Calculated properties

Within PW6B95-D3(BJ) on a saddle from the learned potential OrbMol-v2, the gas-phase ligand exchange PtH(CH3)(CO)2 + SiH4 → PtH2(CO)2 + SiH3CH3 (remark: not checked against measurements; DFT didn't confirm this saddle) is found to have an electronic energy of the transition state for step 2 of 2 on the singlet pathway relative to the separated reactants of 117.4 kJ/mol.
Within PBE0-D3(BJ) on a saddle from the learned potential OrbMol-v2, the vapor-phase oxidative addition (OA) step Pt(CH3)2(CO) + HI → PtH(CH3)2I(CO) (remark: not checked against measurements; DFT didn't confirm this saddle) is found to have an electronic energy of the transition state for step 2 of 2 on the singlet pathway relative to the separated reactants of -71.7 kJ/mol.
Within r2SCAN-D4 on a saddle from the learned potential OrbMol-v2, the gas-phase protolysis TaH3Cp2 + HBr → TaH3CpBr + CpH (remark: not checked against measurements; DFT didn't confirm this saddle) is found to have an electronic energy of the transition state for step 1 of 2 on the singlet pathway relative to the separated reactants of 87.7 kJ/mol and an electronic energy of the transition state for step 2 of 2 on the singlet pathway relative to the separated reactants of 131.1 kJ/mol.
Within PBE0-D3(BJ) on a saddle from the learned potential OrbMol-v2, the gas-phase abstraction Si(CH3)3(N(CH3)2) + F → Si(CH3)3(N(CH2)(CH3)) + HF (remark: not checked against measurements; DFT didn't confirm this saddle) is found to have a TS electronic energy relative to isolated reactants (doublet surface) of -16.1 kJ/mol.
the vapor-phase oxidative addition (OA) step Rh(CH2CHCH2)(CO)2 + Cl2 → Rh(CH2CHCH2)Cl2(CO)2 was studied in PW6B95-D3(BJ) on a saddle from the learned potential OrbMol-v2 (remark: not checked against measurements; DFT didn't confirm this saddle), where its electronic energy of the singlet transition state relative to the separated reactants equals 56.1 kJ/mol.
the gas-phase formation of Zr(CH3O)4 and HCl from Zr(CH3O)3Cl and CH3OH by protonolysis was studied in r2SCAN-D4 on a saddle from the learned potential OrbMol-v2 (remark: not checked against measurements; DFT didn't confirm this saddle), where its electronic energy of the singlet transition state relative to the separated reactants equals 10.6 kJ/mol.
Within ωB97M-V on a saddle from the learned potential OrbMol-v2, the vapor-phase oxidative addition (OA) step MoBr4 + CH3CH2I → Mo(C2H5)Br4I (remark: not checked against measurements; DFT didn't confirm this saddle; backside and radical paths weren't searched) is found to have a triplet transition-state electronic energy versus separated reactants of 181.5 kJ/mol.
Within r2SCAN-D4 on a saddle from the learned potential OrbMol-v2, the gas-phase ligand exchange In(C2H5)2(CH3) + Zn(C2H5)2 → In(C2H5)3 + Zn(C2H5)(CH3) (remark: not checked against measurements; DFT didn't confirm this saddle) is found to have an electronic energy of the singlet transition state relative to the separated reactants of -36.5 kJ/mol.